First-principles data

Crystal	System	Theory	Minimum bond length from adsorbed-species oxygen to surface molybdenum [angstrom]	C–C bond distance in the adsorbate [angstrom]	Intra-adsorbate C–O bond length [angstrom]
CH3CH(CH3)OH adsorbed on Mo(110) precovered with 2.9 (CH3)3CN per nm²	1.75 nm² cell	rev-vdW-DF2	2.34	1.52	1.47